[ωB97M-V//r²SCAN+rVV10] α-Al2O3(0001) slab with a fluorinated surface holding 10.2 F per nm², ligand transfer F* + B(CH3)3 → CH3* + BF(CH3)2, which hands CH3 to a top Al atom (originally bonded to 2 O and 2 F), 1.37 nm² cell (remark: not checked against measurements; the starting site has a lower form): energy of the lowest-energy bound state located relative to the separated reactants = -0.85 eV, ΔE from the most strongly bound state found to the isolated products = 0.89 eV